crystal & symmetry & system & functional & E$_{ads}$ of OH (MLIP energy and geometry, no DFT relaxation) [eV] \\
\hline
YCuSb$_2$ (100) & P4/nmm, No. 129 & - & learned potential, on a structure that it relaxed and DFT didn't & -1.92 \\
Al2Ge2O7 & C2/c & (11-1) surface, slab: large & learned potential, on a structure that it relaxed and DFT didn't & 1.38 \\